Simulation summary

1. cubic cesium sodium iron chloride: PBE highest phonon at Γ with LO-TO splitting 266 cm⁻¹
2. delafossite cuprous chromite: PBE+D3 highest phonon at Γ with LO-TO splitting 718 cm⁻¹